DFT results

Crystal	Symmetry	Case	lab value	Theory	Remark	Result
intermetallic TiMo15	No. 221	-	-	r²SCAN+SOC	doubtful	near-Fermi-level density of states (DOS, window half-width ≈ 0.4 eV) 0.499 states/eV per atom
scandium cobalt carbide (ScCoC)	No. 131	alternating spin-up and spin-down (100) planes	-	PBEsol	-	near-Fermi-level density of states (DOS, window half-width ≈ 0.4 eV) 0.639 states/eV per atom; E − E(FM start) 1.76 meV per Co atom
W2MoSiC4	No. 156	P3m1 configuration, 40% heteroatomic pairs	-	OFR2	-	near-Fermi-level density of states (DOS, window half-width ≈ 0.4 eV) 0.558 states/eV per atom
CuInSnTe4	Imma	-	-	PBEsol	-	near-Fermi-level density of states (DOS, window half-width ≈ 0.4 eV) 0.476 states/eV per atom
niobium tin rhenium selenide (Nb2SnReSe8)	No. 8	+2.25% axial strain in the [010] direction	-	LDA	-	near-Fermi-level density of states (DOS, window half-width ≈ 0.4 eV) 0.426 states/eV per atom
intermetallic Au6In5Bi	No. 155	-	-	r2SCAN	-	near-Fermi-level density of states (DOS, window half-width ≈ 0.4 eV) 0.348 states/eV per atom
VMo3S7Se	Cm	-	-	r²SCAN+D3(BJ)	-	near-Fermi-level density of states (DOS, window half-width ≈ 0.4 eV) 0.285 states/eV per atom
In2BiS4	Imma	+3% uniaxial strain along [010]	-	PBEsol	doubtful: the average over energy may be far from the value at the Fermi level itself, and can even change the other way	near-Fermi-level density of states (DOS, window half-width ≈ 0.4 eV) 0.257 states/eV per atom
KV2S2O	No. 123	-	-	r2SCAN	-	near-Fermi-level density of states (DOS, window half-width ≈ 0.4 eV) 0.294 states/eV per atom; highest spin magnetic moment among all atomic sites 1.708 μB
intermetallic Fe7SnAl4	No. 164	-	-	HISS	-	near-Fermi-level density of states (DOS, window half-width ≈ 0.4 eV) 0.218 states/eV per atom; spin polarisation near the Fermi level -25.71 %; highest spin magnetic moment among all atomic sites 3.024 μB
hafnium cobalt nickel germanide (Hf4CoNi3Ge4)	No. 121	+2% biaxial strain parallel to (001)	-	BLYP	-	near-Fermi-level density of states (DOS, window half-width ≈ 0.4 eV) 0.682 states/eV per atom
yttrium nickel silicide (Y3Ni4Si4)	No. 71	-	-	r2SCAN	-	near-Fermi-level density of states (DOS, window half-width ≈ 0.4 eV) 0.550 states/eV per atom
intermetallic Ti7W5	No. 65	+3% biaxial strain parallel to (001)	-	r2SCAN	-	near-Fermi-level density of states (DOS, window half-width ≈ 0.4 eV) 1.361 states/eV per atom; total energy per atom referenced to zero strain 19.11 meV atom⁻¹; mean in-plane stress σ_∥ (positive = tensile) 6.452 GPa
C3H6N10Te3	P1	at 2 GPa	-	rVV10	-	near-Fermi-level density of states (DOS, window half-width ≈ 0.4 eV) 0.151 states/eV per atom
NbMoSe4	P-3m1	-	-	LDA	-	near-Fermi-level density of states (DOS, window half-width ≈ 0.4 eV) 0.403 states/eV per atom
Mo3InO9	P6mm	+2.4% uniaxial strain along [0001]	-	PBEsol+SOC	-	near-Fermi-level density of states (DOS, window half-width ≈ 0.4 eV) 0.307 states/eV per atom; highest spin magnetic moment among all atomic sites 0.238 μB; magnitude of the largest atomic orbital magnetic moment 0.034 μB
zirconium niobium silicide (Zr3Nb5Si8)	No. 6	-	-	WC	-	near-Fermi-level density of states (DOS, window half-width ≈ 0.4 eV) 0.497 states/eV per atom
lanthanum yttrium antimonide (LaY5Sb6)	No. 12	[100]–[010] shear strain: +1.5%	-	r2SCAN	-	near-Fermi-level density of states (DOS, window half-width ≈ 0.4 eV) 0.123 states/eV per atom; total energy per atom referenced to zero strain 0.828 meV atom⁻¹; shear stress 0.576 GPa
C12H16Cl2AuN4O2	No. 2	+1.6% biaxial strain parallel to (001)	-	GAM	doubtful: the average over energy may be far from the value at the Fermi level itself, and can even change the other way	near-Fermi-level density of states (DOS, window half-width ≈ 0.4 eV) 0.074 states/eV per atom
Mn3Rh	P-4m2	+1.8% shear strain between [001] and [110]	unstrained Mn3Rh (cubic, Pm-3m): ordered moment 3.5 μB (for Mn, 4.2 K)	PBEsol	-	near-Fermi-level density of states (DOS, window half-width ≈ 0.4 eV) 1.106 states/eV per atom; highest spin magnetic moment among all atomic sites 2.024 μB; total energy per atom referenced to zero strain 1.922 meV atom⁻¹; shear stress 2.879 GPa
magnesium tantalum oxide (MgTa5O12)	No. 5	-	-	SOGGA	-	near-Fermi-level density of states (DOS, window half-width ≈ 0.4 eV) 0.176 states/eV per atom
intermetallic Ir5Al6	No. 71	-	-	r2SCAN	-	near-Fermi-level density of states (DOS, window half-width ≈ 0.4 eV) 0.241 states/eV per atom
intermetallic NiAg	No. 51	without spin polarization	-	optB88-vdW	-	near-Fermi-level density of states (DOS, window half-width ≈ 0.4 eV) 1.653 states/eV per atom
orthorhombic MnAl6	-	-2.4% axial strain in the [010] direction	-	r²SCAN+rVV10	-	near-Fermi-level density of states (DOS, window half-width ≈ 0.4 eV) 0.293 states/eV per atom; total energy per atom referenced to zero strain 5.377 meV atom⁻¹; uniaxial stress (+ tensile, − compressive) -4.797 GPa